DFT results

When YRuSn3 (I4mm, No. 107) is calculated with PBEsol, the average DOS within approximately ±0.4 eV of the Fermi level is 0.406 states/eV per atom.
When neutral antisite Ti on the Co sublattice in Ti2CrCo (Fm-3m, No. 225) (supercell of 32 atoms) is calculated with r2SCAN (remark: doubtful), the average DOS within approximately ±0.4 eV of the Fermi level is 0.854 states/eV per atom, the DOS spin polarization near EF is -34.64 %, the total spin magnetic moment of the cell is 12.37 μ_B and the max. atomic spin moment ms is 2.508 μ_B.
We ran PBEsol on Zr substituting for Ta in TaPt2Pd (Pmmn) (1 in 8) and found that its average DOS within approximately ±0.4 eV of the Fermi level is 0.467 states/eV per atom.
We ran TM on neutral interstitial H in AuHf (P4/nmm, No. 129) (supercell of 32 atoms) and found that its average DOS within approximately ±0.4 eV of the Fermi level is 0.456 states/eV per atom.
We ran PBEsol on a Ni dopant on a Cu site in La3Cu4Al4 (I-42m, No. 121) (on 1 of 12 sublattice sites) and found that its average DOS within approximately ±0.4 eV of the Fermi level is 0.623 states/eV per atom.
When a Cd dopant on an Au site (14-fold site) in LaScAu4In2 (R-3m, No. 166) (on 1 of 16 sublattice sites) is calculated with PBEsol, the average DOS within approximately ±0.4 eV of the Fermi level is 0.431 states/eV per atom.
When FeNi5P (P4/mmm, No. 123) is calculated with PBEsol, the average DOS within approximately ±0.4 eV of the Fermi level is 0.648 states/eV per atom, the DOS spin polarization near EF is -32.54 % and the max. atomic spin moment ms is 3.071 μ_B.
We ran HSE06 on the neutral In vacancy in Sc3Pt4In (R-3m, No. 166) (supercell of 32 atoms) and found that its average DOS within approximately ±0.4 eV of the Fermi level is 0.423 states/eV per atom.
When a sheet of ZrVTe4 is calculated with r2SCAN, the average DOS within approximately ±0.4 eV of the Fermi level is 0.458 states/eV per atom, the DOS spin polarization near EF is 58.71 % and the max. atomic spin moment ms is 1.827 μ_B.
We ran SG4 on PtTe (R-3m) and found that its average DOS within approximately ±0.4 eV of the Fermi level is 0.461 states/eV per atom.
When a Zn dopant on an In site in silver indium diselenide (AgInSe2) (R-3m, No. 166) (dopant: Zn, 14.3%) is calculated with BEEF-vdW, the average DOS within approximately ±0.4 eV of the Fermi level is 0.393 states/eV per atom.
When a Cr dopant on a Si site in L21 MnFe2Si (on 1 of 8 sublattice sites) is calculated with r2SCAN+rVV10 (remark: doubtful: the run may have ended in a false, metastable or unconverged electronic or spin state), the average DOS within approximately ±0.4 eV of the Fermi level is 0.967 states/eV per atom, the DOS spin polarization near EF is -6.42 %, the total spin magnetic moment of the cell is 41.81 μ_B and the max. atomic spin moment ms is 2.539 μ_B.
When neutral interstitial B in Ti3ZnN (Pm-3m, No. 221) (supercell of 35 atoms) is calculated with HSEsol, the average DOS within approximately ±0.4 eV of the Fermi level is 0.444 states/eV per atom.
When a Ta dopant on a Nb site in niobium sesquioxide (Nb2O3) (C2/c, No. 15) (dopant: Ta, 25%) is calculated with TASK, the average DOS within approximately ±0.4 eV of the Fermi level is 0.215 states/eV per atom.
When Co substituting for Si (site 6 of 9) in Sn2Si9C (P3m1) (1 in 27) is calculated with PBEsol, the average DOS within approximately ±0.4 eV of the Fermi level is 0.211 states/eV per atom.
We ran r2SCAN+rVV10 on the neutral Se vacancy in shandite Co3Sn2Se2 (supercell of 28 atoms) and found that its average DOS within approximately ±0.4 eV of the Fermi level is 0.392 states/eV per atom, its DOS spin polarization near EF is -27.13 %, its total spin magnetic moment of the cell is 16.1 μ_B and its max. atomic spin moment ms is 1.764 μ_B.
When Pt4Ni3Al2 (C2/m, No. 12) is calculated with HSE06, the average DOS within approximately ±0.4 eV of the Fermi level is 0.585 states/eV per atom.
When a Sr dopant on a Ba site in Ba2AuSb (P4/mmm, No. 123) (dopant: Sr, 6.25%) is calculated with r2SCAN, the average DOS within approximately ±0.4 eV of the Fermi level is 0.321 states/eV per atom.
We ran HSE06 on a neutral Mo-on-Ni antisite (next to 2 Mo and 10 Ni) in MoNi8 (I4/mmm) (27-atom cell) and found that its average DOS within approximately ±0.4 eV of the Fermi level is 0.635 states/eV per atom.
We ran r2SCAN+SOC on a Sc dopant on a Ta site in TaVMo6 (P4/mmm, No. 123) (on 1 of 4 sublattice sites) and found that its average DOS within approximately ±0.4 eV of the Fermi level is 0.562 states/eV per atom.
When a neutral Pt vacancy (site 2 of 4) in Pt4S2Se3Te3 (Pm) (24-atom cell) is calculated with HSE06, the average DOS within approximately ±0.4 eV of the Fermi level is 0.229 states/eV per atom.
We ran PBEsol on a Zn dopant on a Ga site in Au9Ga2Bi (P6/mmm, No. 191) (on 1 of 6 sublattice sites) and found that its average DOS within approximately ±0.4 eV of the Fermi level is 0.301 states/eV per atom.
We ran r2SCAN+D3(BJ)-ATM on PdAuCuSn4 (P2/m, No. 10) and found that its average DOS within approximately ±0.4 eV of the Fermi level is 0.362 states/eV per atom.
We ran HSE06 on the neutral N vacancy in Ti6Ga2N (P4/mmm, No. 123) (supercell of 36 atoms) and found that its average DOS within approximately ±0.4 eV of the Fermi level is 0.711 states/eV per atom.
We ran OFR2 on neutral antisite Mg on the Rh sublattice (next to 4 In and 4 Mg) in Mg2Rh3In (Cmmm, No. 65) (supercell of 54 atoms) and found that its average DOS within approximately ±0.4 eV of the Fermi level is 0.426 states/eV per atom.
We ran SOGGA on a C dopant on a N site (next to 4 Hf and 2 Zr) in Hf3ZrN2 (C2/m, No. 12) (on 1 of 12 sublattice sites) and found that its average DOS within approximately ±0.4 eV of the Fermi level is 0.705 states/eV per atom.
We ran r2SCAN on neutral antisite Ti on the Pt sublattice (13-fold site) in TiPt2CuAl2 (P2/m, No. 10) (supercell of 36 atoms) and found that its average DOS within approximately ±0.4 eV of the Fermi level is 0.476 states/eV per atom.
We ran PBEsol on a Ba dopant on a Hf site (15-fold site) in Hf5Si3 (P-31m, No. 162) (on 1 of 30 sublattice sites) and found that its average DOS within approximately ±0.4 eV of the Fermi level is 0.523 states/eV per atom.
When Zr2Pd9Ge (P4/mmm, No. 123) is calculated with PBEsol, the average DOS within approximately ±0.4 eV of the Fermi level is 0.206 states/eV per atom.
When neutral interstitial O in Ag2IrF6 (P-31m, No. 162) (supercell of 27 atoms) is calculated with PBEsol (remark: doubtful: the cell isn't fully relaxed), the average DOS within approximately ±0.4 eV of the Fermi level is 0.498 states/eV per atom, the DOS spin polarization near EF is -40.89 %, the total spin magnetic moment of the cell is 0.986 μ_B and the max. atomic spin moment ms is 0.613 μ_B.
We ran rev-vdW-DF2 on Sn6TeS8 (Cm, No. 8) and found that its average DOS within approximately ±0.4 eV of the Fermi level is 0.386 states/eV per atom and its mixing energy relative to Sn2Te3 and Sn2S3 in the R-3m structure is 1.386 meV atom⁻¹.
When a Nb dopant on a Ta site (site 2 of 2) in TaIr (Pmma, No. 51) (dopant: Nb, 16.7%) is calculated with HSE06, the average DOS within approximately ±0.4 eV of the Fermi level is 0.563 states/eV per atom.